Simulation summary

When perovskite BaTiO3 with 7 Hf for Ti in 8 formula units (one quasi-random cell, stress-free, space group P4/m, pseudocubic axes a ≤ b ≤ c) is calculated with PBEsol (remark: the same calculation in r2SCAN+rVV10 missed its lab check; its symmetry isn't settled), the soft-mode frequency (E ∥ a) is 45 cm^-1, the frequency of the soft mode polarized along b is 45 cm^-1, the frequency of the soft mode polarized along c is 45 cm^-1, the relative contribution of the soft mode to the lattice dielectric constant along a is 0.86, the fraction of the b-axis ionic permittivity due to the soft mode is 0.86 and the soft-mode fraction of the ionic dielectric constant along c is 0.86. We ran r2SCAN+rVV10 on rutile TiO2 with 1 Si for Ti in 8 formula units ((001) film at -2% biaxial strain, space group C2/m, the ideal rutile cell's axes a ≤ b) (remark: this method missed its lab check; r2SCAN+rVV10 missed a lab check of how strain shifts anatase's soft mode; undoped rutile TiO2 comes out much too soft) and found that its soft-mode frequency (E ∥ a) is 150 cm^-1, its frequency of the soft mode polarized along b is 150 cm^-1, its frequency of the soft mode polarized along c is 127 cm^-1, its relative contribution of the soft mode to the lattice dielectric constant along a is 0.33, its fraction of the b-axis ionic permittivity due to the soft mode is 0.33 and its soft-mode fraction of the ionic dielectric constant along c is 0.16. We ran LDA on (Ta, N) co-substituted perovskite SrHfO$_{3}$ (1 Ta on Hf sites and 1 N on O sites per 8 formula units) (most stable configuration found, fully relaxed, P1 symmetry, pseudocubic a ≤ b ≤ c) (remark: the same calculation in r2SCAN+rVV10 missed its lab check; the cell is polar, so this may be a frozen ferroelectric's response) and found that its soft-mode frequency (E ∥ a) is 132 cm^-1, its frequency of the soft mode polarized along b is 192 cm^-1, its frequency of the soft mode polarized along c is 192 cm^-1, its relative contribution of the soft mode to the lattice dielectric constant along a is 0.15, its fraction of the b-axis ionic permittivity due to the soft mode is 0.11 and its soft-mode fraction of the ionic dielectric constant along c is 0.19. We ran r2SCAN+rVV10 on TiO$_{2}$ in its rutile form ((100) film at -1% biaxial strain, space group Pnnm, the ideal rutile cell's axes) (remark: this method missed its lab check; r2SCAN+rVV10 missed a lab check of how strain shifts anatase's soft mode; undoped rutile TiO2 comes out much too soft) and found that its soft-mode frequency (E ∥ a) is 118 cm^-1, its frequency of the soft mode polarized along b is 133 cm^-1, its frequency of the soft mode polarized along c is 137 cm^-1, its relative contribution of the soft mode to the lattice dielectric constant along a is 0.98, its fraction of the b-axis ionic permittivity due to the soft mode is 0.98 and its soft-mode fraction of the ionic dielectric constant along c is 1. When (Nb, N) co-substituted perovskite CaTiO$_{3}$ (1 Nb on Ti sites and 1 N on O sites per 8 formula units) (most stable configuration found, fully relaxed, P1 symmetry, pseudocubic a ≤ b ≤ c) is calculated with r2SCAN+rVV10 (remark: this method missed its lab check; functionals disagree on how polar it is; the cell is polar, so this may be a frozen ferroelectric's response), the soft-mode frequency (E ∥ a) is 81 cm^-1, the frequency of the soft mode polarized along b is 81 cm^-1, the frequency of the soft mode polarized along c is 113 cm^-1, the relative contribution of the soft mode to the lattice dielectric constant along a is 0.28, the fraction of the b-axis ionic permittivity due to the soft mode is 0.26 and the soft-mode fraction of the ionic dielectric constant along c is 0.19. We ran PBEsol on the anatase polymorph of TiO$_{2}$ with 1 Mg and 2 Sb incorporated substitutionally at Ti sites for every 8 formula units (space group P2, fully optimized lattice, most stable atomic arrangement found, axes referred to ideal anatase with a ≤ b) (remark: the same calculation in r2SCAN+rVV10 missed its lab check) and found that its soft-mode frequency (E ∥ a) is 116 cm^-1, its frequency of the soft mode polarized along b is 116 cm^-1, its frequency of the soft mode polarized along c is 302 cm^-1, its relative contribution of the soft mode to the lattice dielectric constant along a is 0.19, its fraction of the b-axis ionic permittivity due to the soft mode is 0.19 and its soft-mode fraction of the ionic dielectric constant along c is 0.16. When a superlattice of alternating rutile TiO$_{2}$ and ZrO$_{2}$ layers in the (001) orientation (1 and 1 cation planes in turn, stress-free, space group Cmc21, the ideal rutile cell's axes a ≤ b) is calculated with r2SCAN+rVV10 (remark: this method missed its lab check; the cell is polar, so this may be a frozen ferroelectric's response; undoped rutile TiO2 comes out much too soft), the soft-mode frequency (E ∥ a) is 185 cm^-1, the frequency of the soft mode polarized along b is 185 cm^-1, the frequency of the soft mode polarized along c is 42 cm^-1, the relative contribution of the soft mode to the lattice dielectric constant along a is 0.41, the fraction of the b-axis ionic permittivity due to the soft mode is 0.41 and the soft-mode fraction of the ionic dielectric constant along c is 0.31. When MgO in the rock-salt structure ((111)-oriented film under +2% biaxial strain, space group R-3m, pseudocubic setting with a ≤ b ≤ c) is calculated with PBEsol (remark: the same calculation in r2SCAN+rVV10 missed its lab check; r2SCAN+rVV10 missed a lab check of how strain shifts anatase's soft mode), the soft-mode frequency (E ∥ a) is 359 cm^-1, the frequency of the soft mode polarized along b is 359 cm^-1, the frequency of the soft mode polarized along c is 359 cm^-1, the relative contribution of the soft mode to the lattice dielectric constant along a is 0.33, the fraction of the b-axis ionic permittivity due to the soft mode is 0.33 and the soft-mode fraction of the ionic dielectric constant along c is 0.33.